When NaPuCO5 (P63/mmc) (+2.4% biaxial strain in the (11-20) plane) is calculated with DFT (PBEsol) (remark: doubtful), the hole conductivity effective mass (directional harmonic mean) is 9.121 m0.
We ran SevenNet-l3i5 (machine-learned potential) on Nb5Se4 (I4/m, tetragonal) and found that its shear modulus (VRH average) is 30.20 GPa, its VRH Young's modulus is 81.69 GPa, its elastic stiffness coefficient c11 is 114.5 GPa, its elastic stiffness coefficient c12 is 93.59 GPa, its elastic stiffness coefficient c13 is 70.73 GPa and its elastic stiffness coefficient c33 is 130.8 GPa.
We ran SCAN on CsK2TlCl4 (P2/m, monoclinic) (+1.5% equibiaxial strain in (010)) and found that its strong-absorption edge at α = 10 × 10⁴ cm⁻¹ is 4.812 eV, its reflectivity R(λ = 589 nm) is 7.383 %, its refractive index at 589 nm is 1.746, its extinction coefficient at 589 nm is 0.000, its refractive index at 193 nm is 1.461 and its extinction coefficient at 193 nm is 0.639.
We ran PET-OMat-S (machine-learned potential) on B4NP2Sb (P3m1) (remark: without LO-TO splitting) and found that its top zone-centre optical mode is 883 cm^-1.
When Ru4Cu (Immm, orthorhombic) is calculated with AM05, the N(E) within ~0.2 eV of E_F is 1.040 states/eV per atom.
We ran AM05 on Hg2SnS2Te (P3m1) and found that its N(E) within ~0.2 eV of E_F is 0.267 states/eV per atom.
We ran DFT (PBEsol) on Mg2Zn4SSe5 (Cm, monoclinic) and found that its average volume per atom is 23.0 A^3/atom.
We ran GW (G0W0@r2SCAN) on carbon dioxide (CO2) (R-3c, rhombohedral) (P = 1 GPa) and found that its computed VBM–CBM gap is 10.57 eV.
We ran DFT (PBEsol) on SnGe2SiSe8 (P-4, tetragonal) and found that its lowest zone-centre optic mode frequency (negative when imaginary) is 32.48 cm^-1.
When CaInF6 (Fm-3m, cubic) (-3% equibiaxial strain in (001)) is calculated with r2SCAN meta-GGA, the average volume per atom is 19.1 A^3/atom.
When Co5Al4 (I4/mmm, tetragonal) (-1.5% equibiaxial strain in (001)) is calculated with MEAM (force field), the average volume per atom is 12.3 A^3/atom.
We ran r2SCAN meta-GGA on AuAg2 (Immm, orthorhombic) and found that its polycrystalline shear wave velocity is 1.504 km/s and its Debye temperature from elastic constants is 195.4 K.
When LiCdBN2 (I-4m2, tetragonal) is calculated with HSEsol, the computed direct gap E_g,dir is 3.540 eV, the hole conductivity effective mass (directional harmonic mean) is 0.831 m0, the shear modulus (VRH average) is 21.23 GPa, the VRH Young's modulus is 58.96 GPa, the elastic stiffness coefficient c11 is 115.0 GPa and the elastic stiffness coefficient c12 is 58.45 GPa.
We ran DFT (PBEsol) on platinum silicide (PtSi) (Pnma, orthorhombic) (in the PuSi lattice) and found that its N(E) within ~0.4 eV of E_F is 0.452 states/eV per atom.
We ran DFT-LDA on PbMgSeTe (P2/m) (remark: doubtful: it includes the strain energy of another functional's geometry) and found that its E_f is -0.67 eV per atom.
We ran EAM (force field) on TaCoNi2 (Pmmn) and found that its average volume per atom is 12.1 A^3/atom.
When Ta5Ti3 (Im-3m) is calculated with DFT (PBEsol), the ν_H is 0.385, the polycrystalline longitudinal sound velocity is 4.214 km/s, the polycrystalline shear wave velocity is 1.821 km/s and the Debye temperature from elastic constants is 237.7 K.
When Mn2Ni3Ge (P63/mmc, hexagonal) is calculated with DFT (PBEsol), the E_f is -0.13 eV per atom.
We ran HSE06+BSE on NaClF (I4/mmm, tetragonal) (+1.6% equibiaxial strain in (110)) and found that its binding energy of the lowest Q = 0 exciton is 3.045 eV.
When SrAgAl3Ga3 (P4mm, tetragonal) is calculated with optB88-vdW (remark: doubtful), the N(E) within ~0.2 eV of E_F is 0.236 states/eV per atom.
When Zn3In2Se6 (R3, rhombohedral) ([11-20] axis strained uniaxially by +2.25%) is calculated with HSE06 hybrid DFT, the m_e* is 0.15 m0.
We ran RPA@r2SCAN on AlB4NP4 (R3m, rhombohedral) and found that its E_f is -0.18 eV per atom.
We ran HSE06 hybrid DFT on Ti5Pt4NiGe5 (R3m, rhombohedral) (P = 6 GPa) and found that its computed direct gap E_g,dir is 1.726 eV.
We ran r2SCAN meta-GGA on Co3Ni3GeSi5 (Pmm2, orthorhombic) and found that its net magnetic moment μ is 0.14 Bohr magnetons per atom.